DFT results

CsK3In2Cl6 (space group C2/m) was studied in HSE06, where its calculated E_gap equals 4.25 eV.
CaNb2O6 (space group C2/m) was studied in r²SCAN, where its modulus of rigidity (G) equals 51.8 GPa, its elastic modulus equals 133 GPa, its Poisson ratio equals 0.28, its calculated density equals 4.31 g/cm³, its inverse volume compressibility equals 98.8 GPa and its Ranganathan–Ostoja-Starzewski anisotropy index equals 0.91. In experiments on CaNb2O6 (fersmite, Pbcn), the density is 4.79 g/cm³ (natural mineral, about 6 wt% rare-earth oxides and 2 wt% TiO2).
Pt5Ge (space group C2/m) was studied in r²SCAN, where its C_abs/V of a small sphere in water (400–700 nm) equals 14 μm²/μm³ and its C_abs/V of a small sphere in water (700–1350 nm) equals 3.2 μm²/μm³.
Within r²SCAN, HfMoAl (space group Pnma) is found to have a C_abs/V of a small sphere in water (400–700 nm) of 13 μm²/μm³ and a C_abs/V of a small sphere in water (700–1350 nm) of 4.9 μm²/μm³.
Within r²SCAN, TaW5Mo3 (space group P-1) is found to have an avg. Bader vol. (Ta) of 14.4 Å^3, an avg. Bader vol. (W) of 16.8 Å^3 and an avg. Bader vol. (Mo) of 15.3 Å^3.
Within r2SCAN+rVV10 shifted to the HSE06 gap, CsRbNaAs (space group P-3m1) is found to have a long-wavelength limit of the optical refractive index n∞ of 2.61, a high-frequency dielectric constant of 6.79, a n(589 nm) of 3.00, a long-wavelength birefringence of 0.074, a 589 nm birefringence of 0.061 and a direct absorption onset at α = 1 μm⁻¹ of 1.12 eV.
Ti4Ta2Ge5 (space group Ibam) was studied in r²SCAN, where its mean atoms-in-molecules (AIM) charge on Ti equals 1.25 e, its mean atoms-in-molecules (AIM) charge on Ta equals 0.70 e and its mean atoms-in-molecules (AIM) charge on Ge equals -1.28 e.
Within HSE06, CsRbAgAs (space group P2_1/m) is found to have a calculated E_gap of 1.68 eV.
YZrRh2 (space group P4/mmm) was studied in r²SCAN, where its imaginary part of the interband dielectric function at 0.5 eV equals 57, its imaginary part of the interband dielectric function at 0.75 eV equals 31, its imaginary part of the interband dielectric function at 1 eV equals 24, its imaginary part of the interband dielectric function at 1.25 eV equals 21, its imaginary part of the interband dielectric function at 1.5 eV equals 17 and its imaginary part of the interband dielectric function at 2 eV equals 12.
Within r²SCAN, Ag3SeF (space group P2_1/c) is found to have an avg. Bader vol. (Ag) of 18.6 Å^3, an avg. Bader vol. (Se) of 26.0 Å^3 and an avg. Bader vol. (F) of 14.1 Å^3.
KP4N7 (space group Pmn2_1) was studied in r²SCAN, where its electron effective mass me* along the c direction equals 0.44 m_0, its electron effective mass me* along the a direction equals 3.8 m_0 and its electron effective mass along b equals 4.0 m_0.
RaTiO3 (space group Pm-3m) was studied in r²SCAN, where its first-neighbor distance r(Ti–O) equals 2.03 Å and its first-neighbor distance r(Ra–O) equals 2.86 Å.